* CoO6RhSr3 (space group C2/c, #15): r²SCAN+U isochoric specific heat capacity (298 K) 0.438 J/(g K)
* CaIrO6Sc (space group P-31c, #163), temp. 600 K: r²SCAN 3rd-order/2nd-order force ratio in percent for thermal displacements with classical statistics 23, percent of heat-carrying phonon scattering due to four-phonon processes 10, percentage of κ_lat carried by phonon coherences 17
* O4WZr (space group I41/amd, #141), temp. 300 K: r²SCAN+U 3rd-order/2nd-order force ratio in percent for thermal displacements with classical statistics 13, percent of heat-carrying phonon scattering due to four-phonon processes 4, percentage of κ_lat carried by phonon coherences 8
* Rb4Mg3H10 (space group Cmce): r²SCAN single-axis rms displacement u_rms (Rb, 298 K) 0.145 Å, single-axis rms displacement u_rms (Mg, 298 K) 0.114 Å, single-axis rms displacement u_rms (H, 298 K) 0.183 Å
* MgNa2O8P2Sr (space group C2/c, #15), electrons in the conduction band: HSE06 + SOC thermoelectric power at 300 K and a carrier density of 1e+18 cm⁻³ -395 μV/K, thermoelectric power at 300 K and a carrier density of 1e+19 cm⁻³ -205 μV/K, thermoelectric power at 300 K and a carrier density of 1e+20 cm⁻³ -64 μV/K
* BaCuP2O7 (space group P-1), O 1s core level, reference: IrO2, in space group 136: r²SCAN binding energy relative to the valence band maximum 529.82 eV, shift in binding energy -0.18 eV, initial-state term of the binding energy shift ΔEB -2.76 eV, core-hole screening contribution to the binding energy shift 2.58 eV
* Lu4O12Zr3 (space group P1, #1): r²SCAN (remark: signs depend on the cell's orientation) piezoelectric modulus e11 -0.03 C/m², piezoelectric modulus e12 0.02 C/m², piezoelectric modulus e13 -0.08 C/m², piezoelectric modulus e14 0.00 C/m², piezoelectric modulus e15 0.11 C/m², piezoelectric modulus e16 0.02 C/m²
* AuCuIn2Te4 (space group I-42m, #121), temp. 300 K: r²SCAN+rVV10 κ_lat (a axis) 0.92 W/(m·K), b-axis lattice thermal conductivity 0.92 W/(m·K), lattice thermal conductivity along the c axis 0.75 W/(m·K)